DFT results

| formula | symmetry | method | remark | result |
|---|---|---|---|---|
| C₁₂H₂₄Cl₂CuN₄O₁₈Sr₂ | P1̄, triclinic | r2SCAN+rVV10 | - | stiffness coefficient c24 1.0 GPa; stiffness coefficient c25 0.0 GPa; stiffness coefficient c26 -1.3 GPa; stiffness coefficient c34 -1.5 GPa; stiffness coefficient c35 0.2 GPa; stiffness coefficient c36 7.9 GPa |
| ZnTa2O6 | Imm2 | r²SCAN | - | stiffness coefficient c44 80.0 GPa; stiffness coefficient c55 77.9 GPa; stiffness coefficient c66 33.0 GPa |
| Fe3V(PO4)4 | Pm | r2SCAN+U | - | stiffness coefficient c44 57.7 GPa; stiffness coefficient c55 45.7 GPa; stiffness coefficient c66 42.9 GPa; stiffness coefficient c15 0.3 GPa; stiffness coefficient c25 0.1 GPa; stiffness coefficient c35 -3.6 GPa |
| KNaGeO3 | Pna21 | r²SCAN | - | stiffness coefficient c44 30.2 GPa; stiffness coefficient c55 41.8 GPa; stiffness coefficient c66 16.9 GPa |
| Ba₂IrO₄ | I4/mmm, tetragonal | r²SCAN | - | stiffness coefficient c11 223 GPa; stiffness coefficient c12 115 GPa; stiffness coefficient c13 63.6 GPa; stiffness coefficient c33 203 GPa; stiffness coefficient c44 43.1 GPa; stiffness coefficient c66 61.0 GPa |
| Ba₈Ag₂In | C2/m, monoclinic | r²SCAN | elastically unstable | stiffness coefficient c46 0.3 GPa |
| CH₂ClHgN₅ | P2₁/c, monoclinic | r2SCAN+rVV10 | - | stiffness coefficient c11 84.8 GPa; stiffness coefficient c12 29.9 GPa; stiffness coefficient c13 53.7 GPa; stiffness coefficient c22 33.5 GPa; stiffness coefficient c23 30.4 GPa; stiffness coefficient c33 76.0 GPa |
| Zr₃GeP | Cmcm, orthorhombic | r²SCAN | - | stiffness coefficient c44 53.3 GPa; stiffness coefficient c55 73.2 GPa; stiffness coefficient c66 89.0 GPa |
| TiNbCr | Imma | r²SCAN | - | stiffness coefficient c44 50.1 GPa; stiffness coefficient c55 29.0 GPa; stiffness coefficient c66 52.9 GPa |
| SrAgAuIn | R3m, rhombohedral | r²SCAN | - | stiffness coefficient c11 109 GPa; stiffness coefficient c12 49.9 GPa; stiffness coefficient c13 27.0 GPa; stiffness coefficient c33 45.4 GPa; stiffness coefficient c44 17.1 GPa; stiffness coefficient c14 3.8 GPa |
| Ta₄Fe₃ | P6/mmm, hexagonal | r²SCAN | - | stiffness coefficient c11 377 GPa; stiffness coefficient c12 128 GPa; stiffness coefficient c13 99.2 GPa; stiffness coefficient c33 385 GPa; stiffness coefficient c44 77.0 GPa |
| Mn₄SnO₈ | C2/m, monoclinic | r2SCAN+U | - | stiffness coefficient c44 43.0 GPa; stiffness coefficient c55 39.5 GPa; stiffness coefficient c66 61.9 GPa; stiffness coefficient c15 -8.3 GPa; stiffness coefficient c25 -15.7 GPa; stiffness coefficient c35 -40.1 GPa |
| La8PdAg2 | C2/m | r²SCAN | - | stiffness coefficient c44 20.7 GPa; stiffness coefficient c55 12.6 GPa; stiffness coefficient c66 16.3 GPa; stiffness coefficient c15 0.5 GPa; stiffness coefficient c25 1.3 GPa; stiffness coefficient c35 -5.9 GPa |
| Bi2NiHfO6 | P21/c | r2SCAN+U | - | stiffness coefficient c11 246 GPa; stiffness coefficient c12 116 GPa; stiffness coefficient c13 118 GPa; stiffness coefficient c22 236 GPa; stiffness coefficient c23 122 GPa; stiffness coefficient c33 240 GPa |
| PdCu₃Au | C2/c, monoclinic | r²SCAN | - | stiffness coefficient c44 57.8 GPa; stiffness coefficient c55 33.3 GPa; stiffness coefficient c66 67.5 GPa; stiffness coefficient c15 27.3 GPa; stiffness coefficient c25 -21.2 GPa; stiffness coefficient c35 4.2 GPa |
| AgCoAsO₄ | I4̄, tetragonal | r2SCAN+U | - | stiffness coefficient c16 1.2 GPa |
| Cu2CdGeSe4 | Pc | r²SCAN | - | stiffness coefficient c11 120 GPa; stiffness coefficient c12 40.7 GPa; stiffness coefficient c13 37.2 GPa; stiffness coefficient c22 97.2 GPa; stiffness coefficient c23 48.6 GPa; stiffness coefficient c33 93.8 GPa |
| Sr2PdPtIn4 | Amm2 | r²SCAN | - | stiffness coefficient c44 26.3 GPa; stiffness coefficient c55 25.7 GPa; stiffness coefficient c66 52.0 GPa |
| Ti₂Cr₄Al₃C₃ | C2/c, monoclinic | r²SCAN | - | stiffness coefficient c46 0.4 GPa |
| AgMg(SO₄)₂ | C2/m, monoclinic | r²SCAN | - | stiffness coefficient c46 61.2 GPa |
| Ca₄Rh₂Ag | I4/mmm, tetragonal | r²SCAN | - | stiffness coefficient c11 90.9 GPa; stiffness coefficient c12 38.4 GPa; stiffness coefficient c13 27.7 GPa; stiffness coefficient c33 93.6 GPa; stiffness coefficient c44 16.5 GPa; stiffness coefficient c66 28.3 GPa |
| Cu2Au8In | C2/m | r²SCAN | - | stiffness coefficient c46 7.3 GPa |
| AgSeO₄ | P1̄, triclinic | r²SCAN | - | stiffness coefficient c24 -12.7 GPa; stiffness coefficient c25 -8.1 GPa; stiffness coefficient c26 12.1 GPa; stiffness coefficient c34 -22.8 GPa; stiffness coefficient c35 -3.6 GPa; stiffness coefficient c36 8.5 GPa |
| Ni₂Si | Cmcm, orthorhombic | r²SCAN | - | stiffness coefficient c44 123 GPa; stiffness coefficient c55 112 GPa; stiffness coefficient c66 8.1 GPa |